Experimentally, unstrained NbC (Fm-3m) has a resistivity of 19 μΩ cm.
Q: What does PBEsol give for B1 NbC (-0.75% uniaxial deformation along [001])?
A: The ρ(300 K) is 17.5 μΩ·cm.

Q: What does r2SCAN give for tetragonal Ru2Al3 (I4/mmm)?
A: The ρ(300 K) is 8.4 μΩ·cm.

Measurements on Be (P63/mmc) at ambient pressure find a resistivity of 4.2 μΩ cm (polycrystal, commercially pure grade, up to 1.5% BeO).
Task: estimate the PBEsol result for hexagonal Be (P63/mmc) (5 GPa) (remark: doubtful).
Answer: ρ(300 K) 3.1 μΩ·cm

Q: What does r2SCAN give for NiAs-type PtSn (P63/mmc)?
A: The ρ(300 K) is 7.6 μΩ·cm.

In experiments on TiN (Fm-3m), the resistivity is 25 μΩ cm (face-centred cubic, 298 K).
Q: What does r2SCAN give for TiN?
A: The ρ(300 K) is 16.9 μΩ·cm.

Measurements on unstrained MgAg (Pm-3m) find a resistivity of 4.873 μΩ cm.
Task: estimate the PBEsol result for B2 MgAg (Pm-3m) (+1.5% isotropic strain within the (001) plane) (remark: doubtful: the k-mesh, or the interpolation on it, may be too coarse).
Answer: ρ(300 K) 3.9 μΩ·cm

Q: What does r2SCAN give for tetragonal TaMo3 (P4/mmm) (using the WMo3 cell parameters)?
A: The ρ(300 K) is 4.1 μΩ·cm.

Experiment gives unstrained YZn (β' (ordered beta-brass type), Pm-3m) a resistivity of 30 μΩ cm (single crystal, 298 K, approximate value).
Q: What does PBEsol give for CsCl-type YZn (ε_biax = +2% in the (001) plane, all other strains zero)?
A: The ρ(300 K) is 62.2 μΩ·cm.

Task: estimate the PBEsol result for NaAu2 (Fd-3m).
Answer: ρ(300 K) 8.6 μΩ·cm

Task: estimate the PBEsol result for trigonal RuRh (P-3m1).
Answer: ρ(300 K) 8.8 μΩ·cm

Task: estimate the PBEsol result for famatinite Cu3SbS4 (remark: doubtful).
Answer: ρ(300 K) 77.4 μΩ·cm

Experiment gives Y (P63/mmc) a resistivity of 57 μΩ cm (298 K).
Task: estimate the r2SCAN result for hcp Y (P63/mmc).
Answer: ρ(300 K) 60.6 μΩ·cm